We ran r²SCAN + transition-state theory on O-vacancy defect in a-In-Ga-Zn-O of metal composition In:Ga:Zn = 1:1:2 (atomic) (sample average) (remark: a learned potential made the glass; not checked against measurements) and found that its log D (base 10, D in cm²/s) at 100 °C with EF pinned at the CBM and trapping in the 0 charge state is -18.0, its log D (base 10, D in cm²/s) at 200 °C with EF pinned at the CBM and trapping in the 0 charge state is -14.5, its log D (base 10, D in cm²/s) at 300 °C with EF pinned at the CBM and trapping in the 0 charge state is -12.3 and its log D (base 10, D in cm²/s) at 400 °C with EF pinned at the CBM and trapping in the 0 charge state is -10.8.
When H at an interstitial site in low-density amorphous InGaZnO₄, ρ = 5.53 g cm⁻³ (sample #5, 168 atoms) is calculated with HSE06 (relaxed in HSE06) + transition-state theory with r²SCAN prefactors (remark: a learned potential made the glass; the activation energy is too high, to judge by measurements), the log D (base 10, D in cm²/s) at 100 °C with EF pinned at the CBM and trapping in the -1 charge state is -21.5, the log D (base 10, D in cm²/s) at 200 °C with EF pinned at the CBM and trapping in the -1 charge state is -17.3, the log D (base 10, D in cm²/s) at 300 °C with EF pinned at the CBM and trapping in the -1 charge state is -14.6 and the log D (base 10, D in cm²/s) at 400 °C with EF pinned at the CBM and trapping in the -1 charge state is -12.7.
We ran r²SCAN + transition-state theory on O-vacancy defect in an a-Ga-Zn-O film composition of Ga:Zn = 1:5 (atomic) (sample #3, 150 atoms) (remark: a learned potential made the glass; not checked against measurements) and found that its log D (base 10, D in cm²/s) at 100 °C with EF pinned at the CBM and trapping in the 0 charge state is -25.3, its log D (base 10, D in cm²/s) at 200 °C with EF pinned at the CBM and trapping in the 0 charge state is -20.4, its log D (base 10, D in cm²/s) at 300 °C with EF pinned at the CBM and trapping in the 0 charge state is -17.2 and its log D (base 10, D in cm²/s) at 400 °C with EF pinned at the CBM and trapping in the 0 charge state is -15.0.
We ran DD-PBE0 + transition-state theory with r²SCAN prefactors on a-Ga-Zn-O (Ga:Zn = 2:1) containing an H_i defect (sample #6, 168 atoms) (remark: a learned potential made the glass; the activation energy is too high, to judge by measurements) and found that its log10 diffusion coefficient (cm²/s) of the defect with charge +1 at T = 100 °C is -18.9, its log10 diffusion coefficient (cm²/s) of the defect with charge +1 at T = 200 °C is -15.1, its log10 diffusion coefficient (cm²/s) of the defect with charge +1 at T = 300 °C is -12.7 and its log10 diffusion coefficient (cm²/s) of the defect with charge +1 at T = 400 °C is -11.0.
We ran HISS + transition-state theory with r²SCAN prefactors on interstitial H in amorphous In-Ga-Zn oxide (In:Ga:Zn = 1:2:1) (171-atom sample no. 1) (remark: a learned potential made the glass; the activation energy is too high, to judge by measurements) and found that its log10 diffusion coefficient (cm²/s) of the defect with charge +1 at T = 100 °C is -19.4, its log10 diffusion coefficient (cm²/s) of the defect with charge +1 at T = 200 °C is -15.7, its log10 diffusion coefficient (cm²/s) of the defect with charge +1 at T = 300 °C is -13.3 and its log10 diffusion coefficient (cm²/s) of the defect with charge +1 at T = 400 °C is -11.6.
We ran DD-PBE0 + transition-state theory with r²SCAN prefactors on H interstitial in 2:1:3 (In:Ga:Zn) amorphous In-Ga-Zn oxide (sample #2, 162 atoms) (remark: a learned potential made the glass; the activation energy is too high, to judge by measurements) and found that its log10 diffusion coefficient (cm²/s) of the defect with charge +1 at T = 100 °C is -16.6, its log10 diffusion coefficient (cm²/s) of the defect with charge +1 at T = 200 °C is -13.3, its log10 diffusion coefficient (cm²/s) of the defect with charge +1 at T = 300 °C is -11.2 and its log10 diffusion coefficient (cm²/s) of the defect with charge +1 at T = 400 °C is -9.7.
We ran HISS + transition-state theory with r²SCAN prefactors on O-vacancy defect in an a-In-Zn-O film composition of In:Zn = 1:3 (atomic) (sample #6, 153 atoms) (remark: a learned potential made the glass; not checked against measurements; corrected for the glass's own relaxation) and found that its log10 diffusion coefficient (cm²/s) of the defect with charge +2 at T = 100 °C is -20.7, its log10 diffusion coefficient (cm²/s) of the defect with charge +2 at T = 200 °C is -16.3, its log10 diffusion coefficient (cm²/s) of the defect with charge +2 at T = 300 °C is -13.4 and its log10 diffusion coefficient (cm²/s) of the defect with charge +2 at T = 400 °C is -11.5.
When an O vacancy in amorphous Ga2O3 (180-atom sample no. 3) is calculated with DD-PBE0 + transition-state theory with r²SCAN prefactors (remark: a learned potential made the glass; not checked against measurements), the log10 diffusion coefficient (cm²/s) of the defect with charge +2 at T = 100 °C is -23.8, the log10 diffusion coefficient (cm²/s) of the defect with charge +2 at T = 200 °C is -19.2, the log10 diffusion coefficient (cm²/s) of the defect with charge +2 at T = 300 °C is -16.2 and the log10 diffusion coefficient (cm²/s) of the defect with charge +2 at T = 400 °C is -14.0.
When an O vacancy in amorphous In-Ga oxide (In:Ga = 1:5) (180-atom sample no. 8) is calculated with DD-PBE0 + transition-state theory with r²SCAN prefactors (remark: a learned potential made the glass; not checked against measurements), the log10 diffusion coefficient (cm²/s) of the defect with charge +2 at T = 100 °C is -21.6, the log10 diffusion coefficient (cm²/s) of the defect with charge +2 at T = 200 °C is -17.3, the log10 diffusion coefficient (cm²/s) of the defect with charge +2 at T = 300 °C is -14.5 and the log10 diffusion coefficient (cm²/s) of the defect with charge +2 at T = 400 °C is -12.5.
We ran r²SCAN + transition-state theory on O-vacancy defect in a-In-Ga-Zn-O of metal composition In:Ga:Zn = 3:1:2 (atomic) (sample #2, 168 atoms) (remark: a learned potential made the glass; not checked against measurements) and found that its log10 diffusion coefficient (cm²/s) of the defect with charge +2 at T = 100 °C is -22.6, its log10 diffusion coefficient (cm²/s) of the defect with charge +2 at T = 200 °C is -18.3, its log10 diffusion coefficient (cm²/s) of the defect with charge +2 at T = 300 °C is -15.4 and its log10 diffusion coefficient (cm²/s) of the defect with charge +2 at T = 400 °C is -13.4.
When H interstitial in 1:3:2 (In:Ga:Zn) amorphous In-Ga-Zn oxide (sample #3, 168 atoms) is calculated with HISS + transition-state theory with r²SCAN prefactors (remark: a learned potential made the glass; the activation energy is too high, to judge by measurements; the highest saddle's energy is only estimated), the log10 diffusion coefficient (cm²/s) of the defect with charge +1 at T = 100 °C is -25.6, the log10 diffusion coefficient (cm²/s) of the defect with charge +1 at T = 200 °C is -20.5, the log10 diffusion coefficient (cm²/s) of the defect with charge +1 at T = 300 °C is -17.1 and the log10 diffusion coefficient (cm²/s) of the defect with charge +1 at T = 400 °C is -14.8.
We ran HISS + transition-state theory with r²SCAN prefactors on an O vacancy in amorphous In-Ga-Zn oxide (In:Ga:Zn = 5:1:6) (162-atom sample no. 5) (remark: a learned potential made the glass; not checked against measurements) and found that its log D (base 10, D in cm²/s) at 100 °C with EF pinned at the CBM and trapping in the 0 charge state is -16.8, its log D (base 10, D in cm²/s) at 200 °C with EF pinned at the CBM and trapping in the 0 charge state is -13.4, its log D (base 10, D in cm²/s) at 300 °C with EF pinned at the CBM and trapping in the 0 charge state is -11.2 and its log D (base 10, D in cm²/s) at 400 °C with EF pinned at the CBM and trapping in the 0 charge state is -9.7.
We ran HISS + transition-state theory with r²SCAN prefactors on a-In-Ga-O (In:Ga = 1:1) containing an H_i defect (sample average) (remark: a learned potential made the glass; the activation energy is too high, to judge by measurements) and found that its log D (base 10, D in cm²/s) at 100 °C with EF pinned at the CBM and trapping in the -1 charge state is -21.9, its log D (base 10, D in cm²/s) at 200 °C with EF pinned at the CBM and trapping in the -1 charge state is -17.5, its log D (base 10, D in cm²/s) at 300 °C with EF pinned at the CBM and trapping in the -1 charge state is -14.6 and its log D (base 10, D in cm²/s) at 400 °C with EF pinned at the CBM and trapping in the -1 charge state is -12.5.
When H interstitial in 1:3:6 (In:Ga:Zn) amorphous In-Ga-Zn oxide (sample #7, 154 atoms) is calculated with DD-PBE0 + transition-state theory with r²SCAN prefactors (remark: a learned potential made the glass; the activation energy is too high, to judge by measurements), the log10 diffusion coefficient (cm²/s) of the defect with charge +1 at T = 100 °C is -16.8, the log10 diffusion coefficient (cm²/s) of the defect with charge +1 at T = 200 °C is -13.6, the log10 diffusion coefficient (cm²/s) of the defect with charge +1 at T = 300 °C is -11.4 and the log10 diffusion coefficient (cm²/s) of the defect with charge +1 at T = 400 °C is -9.9.
When interstitial H in amorphous Ga-Zn oxide (Ga:Zn = 1:2) (mean over samples) is calculated with DD-PBE0 + transition-state theory with r²SCAN prefactors (remark: a learned potential made the glass; the activation energy is too high, to judge by measurements), the log D (base 10, D in cm²/s) at 100 °C with EF pinned at the CBM and trapping in the -1 charge state is -24.4, the log D (base 10, D in cm²/s) at 200 °C with EF pinned at the CBM and trapping in the -1 charge state is -19.5, the log D (base 10, D in cm²/s) at 300 °C with EF pinned at the CBM and trapping in the -1 charge state is -16.3 and the log D (base 10, D in cm²/s) at 400 °C with EF pinned at the CBM and trapping in the -1 charge state is -14.0.
We ran HSE06 (relaxed in HSE06) + transition-state theory with r²SCAN prefactors on O-vacancy defect in a-In-Ga-Zn-O of metal composition In:Ga:Zn = 1:1:4 (atomic) (sample #3, 156 atoms) (remark: a learned potential made the glass; not checked against measurements; the highest saddle's energy is only estimated) and found that its log10 diffusion coefficient (cm²/s) of the defect with charge +2 at T = 100 °C is -20.4, its log10 diffusion coefficient (cm²/s) of the defect with charge +2 at T = 200 °C is -16.4, its log10 diffusion coefficient (cm²/s) of the defect with charge +2 at T = 300 °C is -13.8 and its log10 diffusion coefficient (cm²/s) of the defect with charge +2 at T = 400 °C is -12.0.